According to r2SCAN+SOC, a neutral vacant Mg site in triclinic Pd₈Pt₃Mg₂ (#2) (26-atom simulation cell) has a density of states within about 0.4 eV of the Fermi energy of 1.110 states/eV per atom. According to r2SCAN+D3(BJ), a sheet of monoclinic SnTaZrSe₆ (#8) (2L) has a mean nearest-neighbor separation of 2.630 Å, a thickness between the outermost atoms of 9.403 Å and a mean interlayer d-spacing of 6.173 Å. At the MACE-MPA-0 (machine-learned potential) level, Hf3Zr3MnSn2 (P-62m) shows an arithmetic mean of the Voigt and Reuss shear moduli of 45.25 GPa, an E_VRH of 117.8 GPa, an elastic constant C11 of 159.4 GPa, an elastic constant C12 of 69.18 GPa, an elastic constant C13 of 82.57 GPa and an elastic constant C33 of 113.4 GPa. At the hybrid DFT (HSE06) level, rhombohedral neodymium oxide fluoride (#166) shows a maximum local spin moment of 2.826 Bohr magnetons. According to DFT-PBEsol, orthorhombic Au₂Tl₂Th₂SeS₅ (#38) has a directionally averaged hole effective mass (harmonic mean) of 0.799 m_0, a median energy of optical excitations of 4.194 eV and a formation energy referenced to the Cmcm phases of ThTlAuSe₃ and ThTlAuS₃ of 1.575 meV/atom. At the PET-OMat-S (machine-learned potential) level, the (110) surface of Rh5Al (P4/mmm) (7.7 Å film) shows a surface energy of 2.10 J/m2. At the PBEsol+DMFT level, substitutional P on the N site in rhombohedral manganese(II) carbodiimide (#166) (1 of 16 replaced) shows a maximum long-time d-shell magnetic moment in the paramagnetic phase of 4.785 Bohr magnetons and a maximum instantaneous local moment of a d shell of 4.807 Bohr magnetons. At the revTPSS level, orthorhombic Pt₂WSi₃ (#26) shows a density of states within about 0.4 eV of the Fermi energy of 0.213 states/eV per atom. At the DFT (LDA) level, orthorhombic MnTiSb(010) (#62) (7.6 Å thick film) (remark: doubtful: it includes the strain energy of another functional's geometry) shows a surface energy of 1.61 J/m2. At the hybrid DFT (HSE06) level, As substituting for Te (site 3 of 8) in MgCd7Te8 (Cm) (1 in 24) shows a calculated largest eigenvalue gap in the neighborhood of the Fermi level of 1.506 eV and a calculated highest occupied to lowest unoccupied eigenvalue gap of 0.000 eV. According to hybrid DFT (HSE06), the (11-20) surface of Nb3PdS6 (R-3) (11.6 Å film) has a work function Φ of 5.40 eV. At the DFT (r2SCAN) level, trigonal W₈Ta₃Zr (#156) shows a density of states within about 0.4 eV of the Fermi energy of 0.647 states/eV per atom, an arithmetic mean of the Voigt and Reuss shear moduli of 89.77 GPa, an E_VRH of 241.1 GPa, a formation energy referenced to the P63/mmc phases of TaW₂ and ZrW₂ of -3.582 meV/atom, a Poisson's ratio (Hill) of 0.343 and a speed of sound (longitudinal, polycrystalline) of 4.765 km/s. At the DFT-PBEsol level, a neutral Co-on-Fe antisite in FeCoSb4 (P2/m) (24-atom cell) shows a density of states within about 0.4 eV of the Fermi energy of 0.459 states/eV per atom, a spin polarisation near the Fermi level of -9.84 %, a M_tot per cell of 1.81 Bohr magnetons and a maximum local spin moment of 0.740 Bohr magnetons. According to DFT (LDA), monoclinic Al₃Ga₂InScN₇ (#8) has a calculated electronic band gap of 2.23 eV. According to SOGGA, rhombohedral SnPb₄SeTe₄(112̄0) (#166) (6.7 Å thick film) (remark: doubtful: it includes the strain energy of another functional's geometry) has a surface energy of 0.53 J/m2. At the N12 level, trigonal RhLiSe₂ (#164) shows a wavenumber of the lowest-lying optical phonon at the Brillouin zone centre (negative if imaginary) of 180.7 cm^-1. At the DFT (r2SCAN) level, a neutral vacant C site (site 1 of 3) in monoclinic NbHf₄C₅ (#12) (relative to the pure elements, supercell of 30 atoms) shows a ΔE_f of 1.58 eV. According to DFT-PBEsol, Cs2TiClBr5 (I4mm) has a ΔE_f of -1.73 eV atom⁻¹. According to DFT-PBEsol, tetragonal Cr₂GdSi₂(100) (#139) (3.8 Å thick film) has a mean nearest-neighbor separation of 2.466 Å, a geometric slab thickness excluding atomic radii of 2.352 Å and a minimum nearest-neighbour distance of 2.320 Å. At the DFT (r2SCAN) level, the (100) surface of GaAl4As3Sb2 (I-4m2) (6.2 Å film) shows an electron affinity of 4.91 eV. At the rigid-ion Morse (force field) level, trigonal ZrGe₂O₆(112̄0) (#162) (9.8 Å thick film) shows a surface energy of 2.12 J/m2. At the sX-LDA level, monoclinic potassium iododichloride(001) (#15) (17.3 Å thick film) shows an electron affinity of 3.96 eV. At the LDA+U level, monoclinic strontium titanium trioxide(100) (#11) (10.8 Å thick film) (remark: doubtful: it includes the strain energy of another functional's geometry) shows a surface energy of 1.03 J/m2. At the DFT-PBEsol level, tetragonal InZrSc (#107) shows an elastic constant C13 of 78.81 GPa, an elastic constant C33 of 98.25 GPa, an elastic constant C44 of 85.72 GPa, a Poisson's ratio (Hill) of 0.298, a speed of sound (longitudinal, polycrystalline) of 4.704 km/s and a transverse wave speed c_T in a polycrystalline solid of 2.524 km/s.